Simulation summary

Task: estimate the r2SCAN result for Nb2VGe2 (P4/mbm).
Answer: volume 16.0 Å³/atom

Q: What does r2SCAN give for the (111) surface of LiAu2Sn (Fm-3m) (remark: perhaps lowered by a distortion)?
A: The surface energy is 0.55 J/m2.